DFT results

We ran PBEsol on wurtzite Al0.67Sc0.33N with 6.25% Be on the cation sublattice compensated by V_N on 2.08% of N sites (stress-free, one quasi-random Al29Sc16Be3N47 cell) and found that its stiffened longitudinal acoustic velocity along c is 8.41 km/s. We ran r²SCAN+rVV10 on palladium cluster (n = 4) on a bare monoclinic-phase HfO2(-111) substrate (lowest flat-lying form) and found that its shortest intracluster Pd–Pd distance is 2.51 angstrom, its shortest distance to a surface O atom is 2.09 angstrom, its overall charge state of the cluster from Bader charge analysis is -0.03 e, its Σm_Hirshfeld over the cluster atoms (spin only) is 0.2 Bohr magnetons and its cluster–support adhesion energy, E_adh (gas-phase cluster fixed in the adsorbed geometry as reference, positive for binding) is 4.88 eV. We ran r²SCAN-D4/SMD//B3LYP-D4 with no outer waters and a literature proton hydration energy on the dissociation of [PO2(OH)2]⁻ into [PO3(OH)]²⁻ and H⁺ in water (remark: the same calculation in ωB97M-V/SMD missed its lab check; the method's mean absolute error on like measurements is 4.0 log units) and found that its acid dissociation constant (pKa) at 25 °C is 13.0. We ran RPBE//rev-vdW-DF2 on WF5(ads) → WF4(ads) + F(ads) on Si-terminated tetragonal WSi2(112) (remark: further bonds break past the saddle) and found that its barrier height from the adsorbed reactant to the transition state is 0.11 eV.